Computed values

GaSb, S substituting for Sb, in its lowest form at each charge; HSE06 (remark: not checked against measurements); elastic dipole P at charge +1, Fermi level at the valence band maximum, with P_ij = P δ_ij (positive for expansion of the host) -4.1 eV